Calculated properties

sulfur replacing silicon at site 1 (surrounded by 1 Ge and 3 Si) in atomic layer 2 of sample 4 of an amorphous Ti₀.₃₃(Si,Ge)0.67 contact on Si₀.₅Ge₀.₅ / DFT-r2SCAN / excess volume introduced by the dopant 12.8 Å^3 / E_res after dopant removal 8e-05 eV / absolute residual ΔV after dopant removal 0.22 Å^3
S substituting for Si in plane 1 (site 1, 4 Si neighbors) at the a-Ni₀.₅₀Si₀.₅₀/Si interface, sample 3 / DFT-r2SCAN / excess volume introduced by the dopant 3.01 Å^3 / E_res after dopant removal 0.00097 eV / absolute residual ΔV after dopant removal 0.59 Å^3
gallium atom replacing silicon at film site 10, with 5 titanium and 3 silicon neighbours, in wide sample 6 of an amorphous Ti₀.₅₀Si₀.₅₀ contact to silicon / DFT-r2SCAN / excess volume introduced by the dopant 0.843 Å^3 / E_res after dopant removal 0.0012 eV / absolute residual ΔV after dopant removal 0.32 Å^3
Se-on-Ge substitution with 4 Ti and 1 Ge neighbours in the film of the a-Ti₀.₅₀Ge₀.₅₀-on-Ge contact (site 7, sample 2) / DFT-r2SCAN / excess volume introduced by the dopant -0.153 Å^3 / E_res after dopant removal 0.0019 eV / absolute residual ΔV after dopant removal 0.17 Å^3
Sb for Si in plane 1 (site 3, with 4 Ti and 2 Si as neighbours) at a contact of amorphous Ti0.50Si0.50 on Si, sample 7 / DFT-r2SCAN / excess volume introduced by the dopant 12.2 Å^3 / E_res after dopant removal 0.013 eV / absolute residual ΔV after dopant removal 2.3 Å^3
B-on-Si substitution with 3 Hf and 2 Si neighbours in the film of the a-Hf₀.₅₀Si₀.₅₀-on-Si contact (site 1, sample 3) / DFT-r2SCAN / excess volume introduced by the dopant -13.3 Å^3 / E_res after dopant removal 0.0027 eV / absolute residual ΔV after dopant removal 0.50 Å^3
wide sample 6 of the B-doped a-Ti₀.₅₀(Si,Ge)0.50/Si₀.₅Ge₀.₅ contact stack (dopant on Ge site 24 of the film, coordination shell of 7 Ti) / DFT-r2SCAN / excess volume introduced by the dopant -11.8 Å^3 / E_res after dopant removal 0.0017 eV / absolute residual ΔV after dopant removal 1.9 Å^3
Se_Ge at the a-Ti₀.₃₃(Si,Ge)0.67/Si₀.₅Ge₀.₅ interface (layer 1, site 3, neighbors: 1 Ti + 2 Ge + 1 Si, sample 2) / DFT-r2SCAN / excess volume introduced by the dopant 4.23 Å^3 / E_res after dopant removal -0.00047 eV / absolute residual ΔV after dopant removal 0.11 Å^3
arsenic dopant occupying germanium site 4, surrounded by 4 Ti, 1 Ge and 2 Si, in the film of an a-Ti₀.₆₂(Si,Ge)0.38-on-Si₀.₅Ge₀.₅ contact (sample 1) / DFT-r2SCAN / excess volume introduced by the dopant -1.09 Å^3 / E_res after dopant removal 0.00057 eV / absolute residual ΔV after dopant removal 0.013 Å^3
As for Si in plane 2 (site 1, with 4 Si as neighbours) at a contact of amorphous Mo0.33Si0.67 on Si, sample 4 / DFT-r2SCAN / excess volume introduced by the dopant 2.19 Å^3 / E_res after dopant removal 0.00075 eV / absolute residual ΔV after dopant removal 0.44 Å^3
a-Ti₀.₅₀Si₀.₅₀/Si (wide contact sample 6, dopant: B_Si, plane 3, site 5, NN: 4 Si) / DFT-r2SCAN / excess volume introduced by the dopant -12.0 Å^3 / E_res after dopant removal 0.00015 eV / absolute residual ΔV after dopant removal 0.32 Å^3
Ga-for-Ge substitution in the amorphous layer of the Ti₀.₅₀(Si,Ge)0.50/Si₀.₅Ge₀.₅ junction (wide sample 4, site 15, local environment: 5 Ti, 2 Ge, 2 Si) / DFT-r2SCAN / excess volume introduced by the dopant -1.48 Å^3 / E_res after dopant removal 3e-05 eV / absolute residual ΔV after dopant removal 0.00053 Å^3